Calculated properties

With rev-vdW-DF2, we obtain for the band of the Hf-O stretch of O bonded to Hf and Si (mixed with the symmetric Si-Cl stretch of Cl bonded to Si; skeletal bend at Si bonded to three Cl and O; one mode per cell) at the reacting site after the step Hf-O-H* + SiCl4 → Hf-O-SiCl3* + HCl (earlier: HfCl4 binds at O-H and loses Cl as HCl, then H2O replaces the grafted group's Cl with OH, releasing HCl (three times)) on hydroxylated (101) face of α-cristobalite SiO2 with 4.9 OH nm⁻² present as single silanols (cell area 1.6 nm²) (remark: not checked against measurements; the product may have lower forms) an infrared intensity per cell for polarization perpendicular to the surface of 0.0 km/mol.

Calculations on the band of the bend of OH bonded to In and Zn (the lower in wavenumber of 2 such; one mode per cell) at the reacting site before the step O-H* + AlMe3 → O-AlMe2* + CH4 on amorphous InGaZnO4 with 6.9 OH per nm² (1.2 nm² cell) with r2SCAN+rVV10 (remark: not checked against measurements; one small patch, and a learned potential made the glass; less sure, as it couples to atoms that were held) yield an infrared intensity per cell for polarization perpendicular to the surface of 13 km/mol.

With DFT (PBEsol), we obtain for the band of the O-H stretch of OH bonded to Hf (one mode per cell) at the reacting site before the step O-H* + Ru(EtCp)(dmpd) → O-Ru(EtCp)* + Hdmpd (dmpd = 2,4-dimethylpentadienyl) on hydroxylated (-111) surface of monoclinic HfO2 with 2.3 terminal OH/nm² and 2.3 bridging OH/nm² (cell area 1.3 nm²) (remark: not checked against measurements) an infrared intensity per cell for polarization perpendicular to the surface of 10 km/mol.

With DFT (PBEsol), we obtain for the band of the antisymmetric C-H stretch of CH2 bonded to C and three Ru (one mode per cell) at the reacting site before the step Et* → CH2=CH2* + H* (earlier: Et is adsorbed alone) on clean Ru(0001) (cell area 1.0 nm²) (remark: not checked against measurements) an infrared intensity per cell for polarization perpendicular to the surface of 0.0 km/mol.

Calculations on the band of the symmetric Si-H stretch of SiH2 bonded to two Ge (one mode per cell) at the reacting site before the step SiH2* → SiH* + H* (bridging neighbouring atoms of two dimers in one row (Ge and Ge)) on otherwise clean Si(001)-2×1, with its top layer of Ge (2.4 nm² cell) with DFT (PBEsol) (remark: not checked against measurements) yield an infrared intensity per cell for polarization perpendicular to the surface of 20 km/mol.

Calculations on the band of the bend of SiH bonded to two Cl and N (mixed with the bend of NH bonded to two Si; the higher in wavenumber of 2 such; one mode per cell) at the reacting site after the step N-H* + SiHCl3 → N-SiHCl2* + HCl on β-Si3N4(0001) surface terminated with 6.0 NH2 and 6.0 NH per nm² (cell area 1.5 nm²) with rev-vdW-DF2 (remark: not checked against measurements; the product may have lower forms) yield an infrared intensity per cell for polarization perpendicular to the surface of 32 km/mol.

Calculations on the band of the C-H stretch of CH2 bonded to C and N (the higher in wavenumber of 2 such; one mode per cell) at the reacting site after the step Ge-H* + Hf(NEtMe)4 → Ge-Hf(NEtMe)3* + HNEtMe on H-passivated Ge(100)-2×1 surface made up of H–Ge–Ge–H dimers (cell area 1.3 nm²) with rev-vdW-DF2 (remark: not checked against measurements; the product may have lower forms) yield an infrared intensity per cell for polarization perpendicular to the surface of 0.0 km/mol.

With rev-vdW-DF2, we obtain for the band of the skeletal bend at C bonded to three C and Ru (mixed with the rock of CH3 bonded to C; the highest in wavenumber of 3 such; one mode per cell) at the reacting site after the step Ru(dmbd)(CO)3 → Ru(dmbd)(CO)2* + CO* (dmbd = 2,3-dimethylbutadiene) on clean Mo(110) (cell area 1.1 nm²) (remark: not checked against measurements; the product may have lower forms) an infrared intensity per cell for polarization perpendicular to the surface of 0.0 km/mol.

Calculations on the band of the scissor of SH2 bonded to Zn (3 modes per cell) at the reacting site after the step S-H* + MoO2Cl2 → S-MoO2Cl* + HCl on H2S/zb-ZnS(110) (one molecule per top-layer Zn, 1/3 dissociated into SH and H) (cell area 1.2 nm²) with rev-vdW-DF2 (remark: not checked against measurements; the product may have lower forms) yield an infrared intensity per cell for polarization perpendicular to the surface of 1.5 km/mol.

Calculations on the band of the bend of OH bonded to two Al (the 3rd highest in wavenumber of 3 such; 2 modes per cell) at the reacting site after the step Ru(dmbd)(CO)3 → Ru(dmbd)(CO)2* + CO (dmbd = 2,3-dimethylbutadiene) on hydroxylated α-Al2O3(0001) with a bridging OH density of 15.3 nm⁻² (cell area 1.4 nm²) with DFT (PBEsol) (remark: not checked against measurements; the product may have lower forms; less sure, as it couples to atoms that were held) yield an infrared intensity per cell for polarization perpendicular to the surface of 34 km/mol.